crystal  symmetry  case  theory  remark  result
wurtzite gallium nitride  P6<sub>3</sub>mc  defect pair of a Zn-for-Ga substitution and a Mn-for-Ga substitution, charge 0, spin 3/2, about Cs symmetry, nucleus: Ga with 4 N at 1.93 to 2.00 Å, 3.18 Å from the atom with the most spin  PBEsol on HSE06 geometries  -  ⁶⁹Ga quadrupole coupling constant 16.5 MHz; integrated spin magnetization in the atom's Voronoi volume 0.006 electrons
β-Ga2O3  C2/m  Be on Ga's site next to interstitial H, charge +1, spin 1/2, on the Ga site with 4 O at a mean 1.84 Å, about C1 symmetry, nucleus: Ga with 4 O at 1.81 to 1.93 Å, 1.93 Å from the atom with the most spin  PBEsol on HSE06 geometries  -  ⁶⁹Ga quadrupole coupling constant 25.4 MHz; integrated spin magnetization in the atom's Voronoi volume -0.004 electrons
rutile tin dioxide  -  defect pair of a Ga-for-Sn substitution and a Ga-for-Sn substitution, charge -1, spin 1/2, about Cs symmetry, nucleus: Ga with 6 O at 1.94 to 2.17 Å, part of the defect, 2.17 Å from the atom with the most spin  HSE  -  ⁶⁹Ga quadrupole coupling constant 12.1 MHz; EFG asymmetry (V<sub>xx</sub> − V<sub>yy</sub>)/V<sub>zz</sub> 0.67; integrated spin magnetization in the atom's Voronoi volume -0.006 electrons; s-projected spin magnetization within the atom's PAW sphere -0.002 electrons; local p-channel spin population (PAW-sphere projection) -0.005 electrons; N<sub>d</sub>↑ − N<sub>d</sub>↓ in the atom's PAW sphere -0.001 electrons
monoclinic InGaZnO<sub>4</sub> (IGZO)  P2/m  defect pair of a vacancy on the O sublattice and antisite Zn on the Ga sublattice, Ga and Zn ordered in rows, charge 0, spin 1/2, on the O site with 2 Ga and 2 Zn at a mean 1.99 Å, about Cs symmetry, nucleus: Ga with 5 O at 1.86 to 2.17 Å, 3.35 Å from the atom with the most spin, mean of 2 alike  HSE  this charge is never the stable one  ⁶⁹Ga quadrupole coupling constant 10.6 MHz; EFG asymmetry (V<sub>xx</sub> − V<sub>yy</sub>)/V<sub>zz</sub> 0.24; integrated spin magnetization in the atom's Voronoi volume 0.002 electrons; s-projected spin magnetization within the atom's PAW sphere 0.002 electrons; local p-channel spin population (PAW-sphere projection) 0.001 electrons